Simulation summary

NbIr5Al4 (P4/mmm, tetragonal) by DFT (r2SCAN) → elastic constant (C11) 469 GPa, elastic constant (C12) 138 GPa, elastic constant (C13) 174 GPa, elastic constant (C33) 420 GPa, elastic constant (C44) 154 GPa, elastic constant (C66) 135 GPa